Computed values

crystal & system & theory & remark & result \\
\hline
(101)-oriented α-cristobalite SiO$_2$ with a single-silanol surface concentration of 4.9 × 10¹⁴ cm⁻² & surface Si atom (bonded to 4 O, and to N of the adsorbate; 1.2 Å below the adsorbate-free surface's top heavy atom) beside the adsorbed product of the step O-Hf(NEtMe)3* + N2H4 → O-Hf(NEtMe)2(NHNH2)* + HNEtMe (earlier: Hf(NEtMe)4 binds at O-H and loses NEtMe as HNEtMe), surface coverage 0.61 nm⁻² & PBEsol ΔSCF on r2SCAN+rVV10 geometries & its lab check passed, but had no case like this; the product may have lower forms & core-level Si 2p3/2 binding energy (from the vacuum level of the adsorbate-free surface, calibrated to one measured line) 108.40 eV; core-level Si 2p3/2 binding-energy shift (relative to the substrate's own line) 0.00 eV \\
Si(100)-(2×1) with every dimer capped by one NH$_2$ and one H, the NH$_2$ groups aligned on one side of the row & surface Si atom (bonded to N and 2 Si, and to O of the adsorbate; 1.5 Å below the adsorbate-free surface's top heavy atom) beside reacted acetylacetone (enol) (inserted into a surface Si-Si bond), surface coverage 0.85 nm⁻² & PBEsol ΔSCF on r2SCAN+rVV10 geometries & other products may be lower & core-level Si 2p3/2 binding energy (from the vacuum level of the adsorbate-free surface, calibrated to one measured line) 104.71 eV; core-level Si 2p3/2 binding-energy shift (relative to the substrate's own line) 1.33 eV \\
pristine CoSi$_2$(111) terminated by a complete Si–Co–Si triple layer & surface Si atom (bonded to 3 Co, and to C of the adsorbate; 0.2 Å above the adsorbate-free surface's top heavy atom) beside intact adsorbed CF, surface coverage 0.91 nm⁻² & PBEsol ΔSCF on r2SCAN+rVV10 geometries & its lab check passed, but had no case like this; at best metastable, as a reacted form is lower; a bond of the surface opens & core-level Si 2p3/2 binding energy (from the Fermi level, calibrated to one measured line) 99.33 eV; core-level Si 2p3/2 binding-energy shift (relative to the substrate's own line) -0.25 eV \\
bare Pnma-NiSi(010) (shortest cell edge along b) & surface Si atom (bonded to 4 Ni and Si, and to Cl of the adsorbate; level with the adsorbate-free surface's top heavy atom; one of 2 alike) beside reacted Si2Cl6 (split into Cl4Si2 (on Ni and Si) and 2 × Cl (on Si)), surface coverage 0.89 nm⁻² & r2SCAN ΔSCF on r2SCAN+rVV10 geometries & its lab check passed, but had no case like this; the thin slab distorts; the surface is metastable, as it has a lower form; other products may be lower & core-level Si 2p3/2 binding energy (from the Fermi level, calibrated to one measured line) 99.80 eV; core-level Si 2p3/2 binding-energy shift (relative to the substrate's own line) 0.23 eV; initial-state part of the Si 2p3/2 shift (relative to the substrate's own line) 0.27 eV; final-state (screening) part of the Si 2p3/2 shift (relative to the substrate's own line) -0.04 eV \\
bare β-Si3N4(0001) & surface Si atom (bonded to 3 N, and to O of the adsorbate; 1.6 Å below the adsorbate-free surface's top heavy atom) beside adsorbed atomic O, coverage 0.67 per nm² & PBEsol ΔSCF on r2SCAN+rVV10 geometries & its lab check passed, but had no case like this; the surface is metastable, as it has a lower form; a bond of the surface opens & core-level Si 2p3/2 binding energy (from the vacuum level of the adsorbate-free surface, calibrated to one measured line) 107.37 eV; core-level Si 2p3/2 binding-energy shift (relative to the substrate's own line) 0.64 eV \\